Relaxed structures from a DFT study of Be on Al's site at the threading mixed (a+c) dislocation in AlN (P63mc)

They can include metastable forms and reference structures, such as a clean host or a free molecule. Learned potentials proposed many of the starting structures, and made any amorphous part.

The defect in the dipole's cell (Al335BeN336, charge -1), relaxed in r2SCAN:
672
Lattice="18.421 -18.8895 1.8583 18.7425 18.8895 -2.6399 0 0 9.9566" pbc="T T T"
N 13.581 11.773 -1.666
N 16.727 11.734 -1.454
N 22.898 11.658 -1.544
Al 27.492 7.234 -1.41
N 19.84 11.696 -1.42
Al 25.942 9.854 -1.269
N 21.558 14.377 -1.277
N 15.337 14.49 -1.339
N 18.475 14.418 -1.238
Al 26.07 4.58 -1.053
Al 24.438 7.209 -1.082
Al 13.515 9.943 -1.122
Al 15.118 7.204 -0.985
Al 22.878 9.873 -0.998
Al 24.464 12.521 -1.017
N 17.293 17.147 -0.962
N 20.379 17.097 -0.972
Al 18.264 7.213 -0.877
Al 21.371 7.202 -0.909
Al 16.664 9.918 -0.926
Al 19.792 9.895 -0.885
Al 15.158 12.65 -0.908
Al 27.888 2.027 -0.789
Al 16.837 4.515 -0.791
Al 19.96 4.517 -0.769
Al 23.038 4.52 -0.847
Al 18.307 12.6 -0.784
Al 21.409 12.57 -0.818
Al 34.471 0.966 -0.651
Al 31.391 1.242 -0.696
Al 24.844 1.85 -0.688
Al 18.681 1.818 -0.578
Al 21.769 1.818 -0.609
Al 16.949 15.324 -0.588
Al 20.064 15.282 -0.571
Al 26.668 -0.811 -0.421
N 31.878 4.676 -0.3
Al 18.885 18.003 -0.273
Al 9.436 0.455 -0.07
Al 33.413 3.696 -0.099
Al 28.736 -3.489 0.018
N 7.096 4.419 -0.009
N 30.551 -4.302 0.065
Al 6.545 0.777 0.057
Al 3.485 0.865 0.064
Al 27.209 -6.235 0.175
Al 13.181 -3.683 0.24
N 28.991 4.636 0.327
N 8.842 7.108 0.315
Al 5.429 3.539 0.392
N 10.379 4.275 0.493
N 27.445 7.249 0.47
N 10.417 9.927 0.478
Al 30.399 -6.137 0.586
N 8.72 -4.668 0.637
Al 8.62 3.44 0.609
N 25.902 9.881 0.616
Al 11.772 -6.377 0.713
Al 30.56 3.849 0.731
Al 7.201 6.216 0.708
N 11.97 7.122 0.671
N 7.176 -7.276 0.794
N 26.055 4.561 0.828
N 24.417 7.212 0.804
N 13.53 9.944 0.795
N 32.624 -1.601 0.894
Al 29.024 6.392 0.887
N 15.131 7.192 0.927
N 22.855 9.889 0.894
N 24.415 12.56 0.87
Al 10.261 -9.024 0.979
Al 10.275 -3.882 1.007
N 13.679 4.414 0.975
N 23.044 4.51 1.045
N 18.273 7.207 1.026
N 21.368 7.201 0.986
Al 27.477 9.003 1.042
N 16.671 9.922 0.98
N 19.784 9.904 1.014
N 15.161 12.665 1
Al 32.208 -3.448 1.074
N 27.932 1.954 1.095
N 16.856 4.495 1.116
N 19.975 4.505 1.131
Al 10.367 6.135 1.057
N 18.292 12.618 1.118
N 21.376 12.596 1.078
Al 8.748 -6.418 1.206
N 5.821 -4.576 1.169
N 31.407 1.399 1.202
N 24.864 1.827 1.21
Al 11.942 8.984 1.22
N 29.555 -0.536 1.312
N 34.484 1.021 1.258
N 12.498 1.614 1.335
N 15.604 1.763 1.319
N 18.7 1.801 1.324
N 21.787 1.803 1.291
Al 25.986 6.345 1.305
N 20.015 15.317 1.33
N 16.909 15.351 1.318
Al 27.627 3.742 1.381
Al 13.558 6.264 1.432
Al 24.412 8.985 1.372
Al 13.517 11.789 1.402
N 7.79 -1.97 1.501
N 20.521 -0.908 1.527
N 23.602 -0.899 1.499
N 26.66 -0.833 1.47
Al 12.159 3.444 1.549
Al 22.931 6.306 1.543
Al 15.081 9.026 1.479
Al 22.912 11.652 1.544
N 4.718 -1.837 1.607
N 11.316 -1.332 1.637
N 14.35 -0.995 1.64
N 17.437 -0.919 1.57
Al 34.236 -0.82 1.604
Al 24.617 3.632 1.631
Al 16.717 6.316 1.607
Al 19.842 6.311 1.638
Al 18.225 9.013 1.593
Al 21.335 8.99 1.558
Al 16.694 11.728 1.613
N 18.841 18.045 1.625
N 22.321 -14.389 1.714
N 19.204 -14.343 1.727
Al 7.382 -3.752 1.732
N 22.341 -3.618 1.724
Al 31.311 -0.531 1.731
Al 15.322 3.585 1.725
Al 21.551 3.61 1.749
Al 19.83 11.687 1.659
Al 15.249 14.457 1.715
N 19.243 -3.615 1.753
N 25.472 -3.592 1.765
N 9.41 0.486 1.794
Al 18.452 3.613 1.778
N 33.391 3.779 1.773
Al 18.437 14.391 1.835
Al 21.538 14.356 1.806
Al 18.825 -17.986 1.944
N 16.153 -14.274 1.883
N 20.934 -11.688 1.875
N 24.083 -11.733 1.936
N 22.553 -9.02 1.937
N 20.942 -6.318 1.875
N 24.07 -6.323 1.909
N 16.175 -3.634 1.867
N 28.673 -3.481 1.943
N 6.554 0.816 1.947
Al 23.373 0.916 1.924
Al 26.468 0.992 1.852
Al 29.557 1.343 1.879
N 17.838 -11.647 1.974
N 19.434 -8.993 1.961
N 17.846 -6.309 1.963
Al 4.389 -3.647 1.984
Al 14.126 0.835 2.015
N 3.505 0.894 1.963
Al 17.197 0.898 1.993
Al 20.283 0.905 1.97
Al 33.025 1.997 2.021
N 16.348 -8.98 2.134
N 25.701 -9.024 2.062
N 27.228 -6.27 2.081
N 13.155 -3.759 2.107
Al 28.286 -1.645 2.136
Al 17.262 17.112 2.109
Al 20.348 17.069 2.103
Al 20.728 -15.301 2.215
N 14.774 -11.609 2.249
N 14.783 -6.342 2.189
Al 19.019 -1.803 2.207
Al 22.105 -1.801 2.172
Al 25.197 -1.765 2.167
Al 11.17 0.525 2.181
Al 17.659 -15.268 2.292
Al 15.947 -1.824 2.286
Al 9.48 -1.48 2.334
Al 6.335 -1.019 2.282
Al 3.229 -0.928 2.337
N 5.452 3.572 2.3
Al 22.477 -12.616 2.428
Al 20.819 -4.507 2.373
Al 23.94 -4.495 2.383
Al 12.897 -1.969 2.4
Al 19.376 -12.585 2.452
Al 20.989 -9.902 2.514
N 13.273 -8.975 2.452
Al 19.411 -7.2 2.526
Al 22.516 -7.208 2.493
N 30.421 -6.147 2.501
Al 17.744 -4.506 2.455
Al 27.119 -4.411 2.493
N 8.631 3.438 2.497
N 30.425 3.726 2.503
Al 16.321 -12.542 2.641
Al 17.906 -9.881 2.621
Al 24.114 -9.924 2.56
Al 25.661 -7.185 2.599
N 11.721 -6.345 2.592
N 7.23 6.231 2.618
N 11.732 -11.6 2.669
Al 16.35 -7.204 2.695
Al 14.722 -4.552 2.657
Al 8.185 1.596 2.652
Al 5.103 1.742 2.659
Al 2.016 1.797 2.66
Al 27.257 -9.932 2.763
N 10.148 -3.665 2.777
Al 31.966 4.61 2.811
N 28.963 6.366 2.767
Al 14.846 -9.859 2.882
N 10.211 -8.998 2.86
Al 28.812 -7.103 2.888
N 27.429 8.982 2.925
Al 13.301 -12.49 3.04
Al 13.302 -7.212 3.014
N 32.177 -3.439 2.97
N 10.423 6.133 2.979
N 8.693 -6.364 3.086
Al 11.708 -4.558 3.109
Al 30.448 -4.304 3.083
Al 7.1 4.382 3.054
N 11.978 8.972 3.136
N 27.526 3.68 3.245
N 25.932 6.317 3.191
Al 11.794 -9.859 3.268
N 13.586 6.248 3.343
N 24.375 8.97 3.261
N 13.544 11.806 3.318
N 12.144 3.452 3.442
Al 29.098 4.617 3.444
N 22.891 6.284 3.437
Al 8.815 7.106 3.376
N 15.099 9.024 3.389
N 22.896 11.658 3.434
Al 10.267 -7.251 3.454
N 34.2 -0.782 3.502
N 24.55 3.598 3.522
N 16.713 6.302 3.512
N 19.818 6.295 3.538
N 18.225 9.012 3.496
N 21.317 8.984 3.454
Al 10.394 9.948 3.547
N 16.712 11.745 3.521
N 7.284 -3.667 3.598
N 31.288 -0.535 3.604
N 15.3 3.563 3.631
N 21.502 3.581 3.647
Al 10.428 4.31 3.58
Al 27.492 7.234 3.568
N 19.834 11.699 3.558
N 15.263 14.513 3.636
N 18.417 3.589 3.682
Al 11.953 7.143 3.732
Al 25.941 9.854 3.71
N 18.457 14.42 3.738
N 21.552 14.378 3.701
N 18.843 -17.954 3.847
Al 8.837 -4.627 3.755
N 23.318 0.881 3.825
N 26.414 0.962 3.752
N 29.519 1.318 3.765
Al 7.223 -7.26 3.891
N 4.323 -3.602 3.876
N 14.098 0.8 3.911
N 17.159 0.864 3.893
N 20.235 0.873 3.871
N 33.015 2.045 3.899
Al 26.069 4.581 3.924
Al 24.437 7.21 3.896
Al 13.503 9.96 3.852
N 28.228 -1.668 4.023
Al 32.601 -1.691 3.984
Al 13.657 4.46 4.035
Al 15.114 7.211 3.992
Al 22.877 9.874 3.98
Al 24.463 12.521 3.961
N 20.374 17.097 4.005
N 17.281 17.152 4.012
N 20.746 -15.273 4.118
N 18.972 -1.836 4.106
N 22.056 -1.834 4.073
N 25.149 -1.8 4.067
N 11.151 0.555 4.056
Al 23.036 4.521 4.13
Al 18.262 7.216 4.1
Al 21.369 7.203 4.068
Al 16.659 9.925 4.05
Al 19.789 9.897 4.092
Al 15.14 12.666 4.068
N 17.667 -15.234 4.188
N 15.903 -1.863 4.182
N 9.423 -1.378 4.237
N 6.278 -0.966 4.185
N 3.176 -0.882 4.238
Al 27.882 2.029 4.184
Al 16.836 4.517 4.186
Al 19.959 4.519 4.209
Al 18.3 12.602 4.194
Al 21.406 12.571 4.16
N 19.375 -12.565 4.349
N 22.49 -12.595 4.331
Al 5.832 -4.599 4.266
N 17.697 -4.535 4.348
N 20.779 -4.531 4.272
N 23.903 -4.522 4.286
N 12.877 -2.023 4.279
Al 34.466 0.966 4.326
Al 31.382 1.243 4.278
Al 24.839 1.853 4.288
N 20.982 -9.896 4.414
N 19.383 -7.21 4.422
N 22.5 -7.22 4.397
N 27.074 -4.458 4.385
Al 29.553 -0.497 4.419
Al 12.5 1.68 4.405
Al 15.589 1.794 4.394
Al 18.68 1.819 4.4
Al 21.766 1.818 4.369
Al 16.927 15.33 4.379
Al 20.057 15.282 4.405
N 16.307 -12.516 4.528
N 17.884 -9.874 4.513
N 24.123 -9.922 4.468
N 25.662 -7.204 4.512
N 14.658 -4.588 4.541
N 8.135 1.657 4.544
Al 17.352 -17.048 4.57
N 16.306 -7.217 4.584
Al 7.736 -2.044 4.599
Al 17.422 -0.895 4.648
Al 20.503 -0.891 4.604
Al 23.583 -0.881 4.58
Al 26.644 -0.795 4.557
N 1.973 1.839 4.56
N 5.062 1.789 4.559
N 27.286 -9.942 4.681
Al 4.685 -1.87 4.684
Al 11.285 -1.212 4.731
Al 14.337 -0.952 4.715
N 31.878 4.675 4.678
Al 18.879 18.003 4.704
Al 19.241 -14.377 4.809
Al 22.343 -14.417 4.788
N 14.808 -9.861 4.768
N 28.849 -7.11 4.812
Al 19.232 -3.597 4.832
Al 22.322 -3.601 4.798
Al 25.446 -3.569 4.844
N 13.26 -12.497 4.918
N 13.244 -7.238 4.898
Al 9.435 0.455 4.908
Al 33.412 3.695 4.879
Al 16.212 -14.316 4.975
Al 20.95 -11.7 4.953
Al 24.08 -11.742 5.005
Al 19.447 -8.991 5.042
Al 22.551 -9.014 5.011
Al 17.854 -6.296 5.047
Al 20.937 -6.304 4.952
Al 24.054 -6.301 4.982
N 11.623 -4.637 4.978
N 30.366 -4.252 4.968
Al 16.175 -3.608 4.952
Al 28.574 -3.428 5.026
Al 6.544 0.777 5.035
Al 3.483 0.865 5.042
N 7.097 4.421 4.97
Al 17.874 -11.662 5.06
N 11.747 -9.878 5.15
Al 25.685 -9.013 5.131
Al 16.376 -8.979 5.222
Al 27.198 -6.22 5.161
Al 13.18 -3.683 5.218
Al 14.831 -11.631 5.342
N 10.209 -7.28 5.334
Al 14.804 -6.323 5.283
N 28.995 4.637 5.305
N 8.845 7.116 5.295
Al 5.43 3.54 5.37
N 27.446 7.249 5.448
Al 13.317 -8.988 5.546
N 10.379 4.278 5.472
N 10.43 9.956 5.463
Al 30.375 -6.05 5.617
N 8.719 -4.669 5.616
Al 8.621 3.441 5.588
N 11.971 7.127 5.649
N 25.903 9.881 5.594
Al 11.772 -6.377 5.692
Al 30.562 3.842 5.71
Al 7.204 6.22 5.686
Al 11.793 -11.628 5.767
N 7.175 -7.276 5.772
N 26.053 4.566 5.805
N 24.417 7.213 5.782
N 13.541 9.942 5.767
N 24.417 12.56 5.848
N 32.591 -1.615 5.901
Al 29.026 6.393 5.864
N 15.133 7.191 5.904
N 22.856 9.889 5.872
Al 10.261 -9.024 5.957
Al 10.275 -3.882 5.985
N 13.678 4.415 5.953
N 23.041 4.512 6.023
Al 10.369 6.139 6.035
N 18.274 7.206 6.004
N 21.368 7.202 5.964
Al 27.478 9.004 6.02
N 16.677 9.918 5.957
N 19.786 9.903 5.992
N 15.196 12.664 5.978
N 5.819 -4.576 6.148
N 27.924 1.966 6.068
N 16.855 4.494 6.094
N 19.974 4.505 6.109
N 18.303 12.618 6.097
N 21.381 12.596 6.056
Al 8.747 -6.418 6.185
Al 32.13 -3.447 6.153
N 34.476 1.023 6.234
N 31.398 1.415 6.175
N 24.853 1.839 6.186
Al 11.948 8.993 6.195
N 29.527 -0.508 6.291
N 12.498 1.614 6.313
N 15.603 1.763 6.298
N 18.698 1.801 6.302
N 21.783 1.804 6.269
Al 25.986 6.348 6.283
N 20.028 15.318 6.306
N 16.946 15.357 6.285
N 26.619 -0.788 6.445
Al 27.626 3.751 6.356
Al 13.559 6.265 6.41
Al 24.413 8.985 6.35
Al 13.552 11.781 6.371
N 17.311 -17.004 6.469
N 7.789 -1.97 6.479
N 17.434 -0.919 6.548
N 20.515 -0.908 6.505
N 23.587 -0.896 6.478
Al 12.16 3.445 6.527
Al 22.931 6.307 6.521
Al 15.086 9.022 6.456
Al 21.337 8.989 6.536
Al 22.915 11.652 6.523
N 4.716 -1.837 6.585
N 11.315 -1.332 6.615
N 14.349 -0.995 6.618
Al 34.227 -0.817 6.583
Al 24.613 3.639 6.61
Al 16.718 6.314 6.585
Al 19.843 6.31 6.616
Al 18.229 9.01 6.571
Al 16.712 11.719 6.593
Al 19.837 11.685 6.637
N 18.849 18.046 6.604
N 22.321 -14.388 6.693
N 19.203 -14.343 6.706
Al 7.381 -3.752 6.71
N 19.236 -3.615 6.732
N 22.321 -3.62 6.702
N 25.406 -3.593 6.744
Al 31.283 -0.519 6.709
Al 15.321 3.585 6.703
Al 21.55 3.611 6.727
Al 15.328 14.449 6.705
N 16.173 -3.635 6.846
N 28.385 -3.354 6.8
N 9.41 0.486 6.772
Al 26.455 1.015 6.834
Al 18.452 3.613 6.756
N 33.39 3.781 6.752
Al 18.458 14.391 6.812
Al 21.545 14.355 6.784
Al 18.822 -17.987 6.923
N 16.152 -14.275 6.861
N 20.934 -11.689 6.854
N 24.084 -11.732 6.915
N 19.433 -8.994 6.939
N 22.553 -9.022 6.915
N 17.845 -6.31 6.942
N 20.939 -6.32 6.854
N 24.065 -6.325 6.889
N 6.553 0.816 6.925
N 3.503 0.893 6.941
Al 20.281 0.905 6.949
Al 23.369 0.918 6.902
Al 29.548 1.362 6.859
N 17.838 -11.648 6.952
N 25.704 -9.02 7.041
Al 4.386 -3.647 6.961
Al 14.125 0.836 6.993
Al 17.196 0.898 6.971
Al 33.02 1.999 6.999
N 16.347 -8.981 7.112
N 27.228 -6.245 7.072
N 13.154 -3.759 7.085
Al 25.186 -1.763 7.139
Al 28.237 -1.609 7.115
Al 17.274 17.113 7.088
Al 20.354 17.069 7.081
Al 20.728 -15.301 7.193
N 14.773 -11.61 7.227
N 14.782 -6.342 7.167
Al 19.016 -1.803 7.186
Al 22.097 -1.802 7.151
Al 11.17 0.525 7.159
Al 17.658 -15.268 7.271
Al 15.945 -1.825 7.264
Al 9.48 -1.48 7.312
Al 6.334 -1.02 7.26
Al 3.227 -0.928 7.315
N 5.451 3.572 7.278
Al 19.375 -12.585 7.43
Al 22.478 -12.615 7.406
N 13.273 -8.975 7.43
Al 17.74 -4.507 7.433
Al 20.808 -4.508 7.353
Al 23.913 -4.498 7.366
Al 12.896 -1.969 7.378
Al 20.989 -9.903 7.492
Al 24.116 -9.922 7.538
Al 19.41 -7.201 7.504
Al 22.514 -7.212 7.471
Al 27.085 -4.376 7.48
N 8.631 3.438 7.475
N 30.423 3.727 7.483
Al 16.321 -12.543 7.62
N 11.733 -11.599 7.647
Al 17.905 -9.882 7.599
Al 25.668 -7.179 7.574
N 11.721 -6.345 7.571
N 30.503 -6.061 7.552
Al 14.72 -4.553 7.636
Al 8.185 1.596 7.63
Al 5.102 1.742 7.636
Al 2.014 1.797 7.637
N 7.23 6.231 7.596
Al 27.267 -9.916 7.74
Al 16.349 -7.205 7.674
N 28.962 6.366 7.745
N 10.212 -8.997 7.838
N 10.149 -3.665 7.755
Al 31.964 4.612 7.789
Al 14.846 -9.859 7.86
Al 28.857 -7.04 7.869
N 27.429 8.982 7.904
Al 13.3 -12.491 8.018
Al 13.302 -7.212 7.993
N 32.239 -3.468 8.039
Al 7.099 4.381 8.031
N 10.424 6.132 7.957
N 8.694 -6.364 8.064
Al 11.708 -4.558 8.087
N 11.984 8.968 8.113
Al 11.794 -9.859 8.246
N 27.527 3.677 8.223
N 25.932 6.316 8.17
N 24.375 8.969 8.239
N 13.588 6.245 8.321
Al 10.268 -7.251 8.432
Be 30.955 -4.501 8.432
N 12.144 3.452 8.421
Al 29.096 4.618 8.423
N 22.892 6.283 8.416
Al 8.814 7.103 8.352
N 15.107 9.013 8.368
N 21.319 8.983 8.432
N 34.219 -0.777 8.474
N 24.552 3.597 8.502
N 16.716 6.298 8.491
N 19.82 6.293 8.517
N 18.23 9.007 8.474
Al 10.394 9.934 8.515
N 7.285 -3.667 8.576
N 31.302 -0.529 8.574
N 15.301 3.562 8.61
N 21.503 3.58 8.626
Al 10.427 4.309 8.557
Al 8.838 -4.627 8.733
N 26.423 0.959 8.739
N 18.419 3.587 8.66
Al 11.954 7.139 8.709
N 18.839 -17.954 8.825
N 23.323 0.881 8.804
N 29.527 1.319 8.75
Al 7.224 -7.26 8.869
N 4.328 -3.602 8.853
Al 32.621 -1.686 8.942
N 14.099 0.8 8.889
N 17.16 0.864 8.871
N 20.237 0.872 8.85
N 33.019 2.046 8.88
N 25.164 -1.801 9.046
N 28.261 -1.686 9.031
N 11.152 0.555 9.034
Al 13.657 4.458 9.014
N 20.745 -15.274 9.096
N 18.975 -1.836 9.085
N 22.063 -1.834 9.053
N 17.665 -15.234 9.167
Al 5.835 -4.599 9.244
N 15.904 -1.863 9.161
N 9.424 -1.379 9.215
N 6.28 -0.967 9.163
N 3.18 -0.882 9.216
N 19.375 -12.565 9.327
N 22.49 -12.594 9.309
N 17.699 -4.535 9.327
N 20.785 -4.53 9.253
N 23.92 -4.52 9.275
N 12.877 -2.023 9.257
N 20.982 -9.896 9.392
N 24.123 -9.921 9.446
N 19.384 -7.209 9.4
N 22.502 -7.219 9.376
N 27.14 -4.443 9.414
Al 29.576 -0.504 9.392
Al 12.501 1.68 9.383
Al 15.59 1.794 9.372
Al 17.349 -17.048 9.548
N 16.306 -12.515 9.506
N 17.884 -9.874 9.491
N 25.668 -7.202 9.489
N 14.659 -4.588 9.52
N 8.135 1.657 9.522
N 1.974 1.84 9.538
N 5.062 1.788 9.537
N 16.306 -7.216 9.563
Al 7.737 -2.044 9.578
Al 17.424 -0.895 9.626
Al 20.507 -0.891 9.583
Al 23.593 -0.883 9.555
N 14.808 -9.861 9.746
N 27.287 -9.944 9.657
Al 4.688 -1.87 9.662
Al 11.286 -1.212 9.709
Al 14.338 -0.952 9.693
Al 19.24 -14.377 9.787
Al 22.342 -14.417 9.766
N 28.86 -7.12 9.782
Al 19.235 -3.597 9.811
Al 22.332 -3.6 9.778
Al 25.476 -3.565 9.818
N 13.259 -12.496 9.896
Al 20.95 -11.7 9.932
N 13.245 -7.238 9.877
Al 20.939 -6.304 9.931
Al 16.176 -3.608 9.931
Al 16.211 -14.316 9.954
Al 17.874 -11.662 10.038
Al 24.08 -11.742 9.983
Al 19.447 -8.99 10.021
Al 22.551 -9.014 9.99
Al 17.854 -6.296 10.025
Al 24.059 -6.302 9.96
N 11.623 -4.636 9.956
N 11.747 -9.878 10.128
Al 25.686 -9.014 10.107
Al 16.376 -8.979 10.201
Al 14.83 -11.631 10.321
N 10.21 -7.28 10.312
Al 14.805 -6.323 10.261
Al 13.317 -8.988 10.524
Al 11.792 -11.628 10.746
N 17.314 -17.003 11.447
